First-principles data

## H/Al(111), 2.0 H atoms/nm², most stable site
rev-vdW-DF2 results
remark: this method missed its lab check on pure metals
adsorption energy (H taken from gaseous ½ H2, negative if exothermic): 0.23 eV

## the gas-phase dissociation MgCl(OiPr) → Mg(OiPr) + Cl
PBE0-D3(BJ)//ωB97X-D3(BJ) results
remark: not checked against measurements
bond dissociation energy at 0 K: 4.64 eV

## AlCl3 adsorbed on amorphous SiO2 with 4.1 F per nm², coverage 0.69 per nm², intact
r2SCAN+rVV10 results
remark: one small patch, and a learned potential made the glass; the surface is metastable, as it has a lower form
net Bader charge on the adsorbate: 0.03 e
vacuum level shift on adsorption: 0.75 eV

## cubic AlNi [#221], off-center O_Ni defect, CsCl type structure, 108-site supercell
r2SCAN results
Bader charge of O: -1.71 e
shortest O-Al distance: 1.98 Å
displacement of O off the lattice site: 1.17 Å
coordination number of O: 5
relaxation volume: 0.8 Å³
lowest principal value of the elastic dipole tensor: 0.3 eV